[r²SCAN] hexagonal MgTi5Ga3 (No. 193): density = 5.38 g/cm³, energy above competing phases = 46 meV/atom, cohesive energy = 4.14 eV/atom, states at Fermi level = 0.74 per eV per atom
[a hydrogen-like model (on r²SCAN's band mass)] rhombohedral Rb2GeTe3O12 (No. 166), H_i (remark: a hydrogen-like estimate): defect's deepest level by DD-RSH-CAM, from the nearer band edge = 0.03 eV, interstitial hydrogen's donor level below the conduction-band bottom, by DD-RSH-CAM = 0.03 eV